Calculated properties

Formula	Symmetry	System	Theory	Remark	Work function φ [eV]
Ag2CuAl2	Imm2	(010) slab, 3.8 Å film	PBEsol	-	4.15
SrReO3	C2/m	(001) surface, 12.5 Å film	r2SCAN	-	3.39
LaRuCo2	R3m	(11-20) surface, 4.1 Å film	AM05	-	3.37
W2CoPt	I4/mmm	(100) slab, 9.4 Å film	HSE03+SOC	-	4.51
In2AuCoSb2	R-3m	(11-20) slab, 6.7 Å film	r2SCAN	-	4.50
TiAu2Al	Fm-3m	(110) slab, 9.0 Å film	PBEsol	-	4.67
LaAu2Ag2	I4/mmm	(100) slab, 8.0 Å film	HSE06	-	3.43
ZrAg5	P4/mmm	(110) slab, 8.3 Å film	HSE06	-	3.82
Pd3Ni	I4/mmm	(100) surface, 3.8 Å film	HSE03	-	4.66
Sr3Zn3Ga	P-1	(010) slab, 11.1 Å film	r2SCAN	-	2.35
Zr6MoAg	C2/m	(100) slab, 7.0 Å film	BEEF-vdW	-	3.98
IrCo2Ni	P-6m2	(11-20) slab, 5.2 Å film	PBEsol	-	4.83
MnFe3	I4/mmm	(100) surface, 5.1 Å film	PBEsol	doubtful	4.72
Pt4CuSn	C2/m	(010) slab, 9.4 Å film	PBEsol	-	5.43
NiAuSn3	P21/c	(100) slab, 13.1 Å film	HISS	-	4.59
Sc3RhNi2Sn3	-	(10-10)-oriented film, about 13 Å thick (on the ordered crystal's own axes), with Hf for the outermost Sc	r2SCAN	-	4.22